DFT results

formula  symmetry  theory  formation energy [eV/atom]  expt.
AuGaZrO$_4$  No. 15  r2SCAN  -2.25  -
NiGaF$_5$  No. 20  r²SCAN+U  -2.63  -
LiInSe2  Pmc21  r2SCAN  -1.05  -
YCu$_2$  No. 191  r2SCAN  -0.24  -
ScZr8Co9Ni3Sn9  P31m  r2SCAN  -0.50  -
tantalum dinitride  No. 12  r2SCAN  -0.96  -
rubidium ferrite  No. 33  r²SCAN+U  -1.78  -
magnesium carbodiimide  No. 166  r²SCAN+rVV10  -0.79  formation enthalpy -60.3 kcal/mol, or -0.654 eV/atom (298 K)
trilithium vanadate  No. 31  r2SCAN  -2.53  -
ScRuSn$_2$  No. 164  r2SCAN  -0.22  -
RhZrTe4  P2/m  r²SCAN+rVV10  -0.62  -
Cs$_2$AgMnCl$_6$  No. 139  HSE06  -1.52  -
BaIn$_2$Ge$_6$As$_2$  No. 166  r2SCAN  -0.33  -
NiAlSb  No. 59  r²SCAN+rVV10  -0.11  -
titanium triselenide  No. 11  r²SCAN+rVV10  -0.97  -
ScVO4  P2/c  r2SCAN  -3.10  -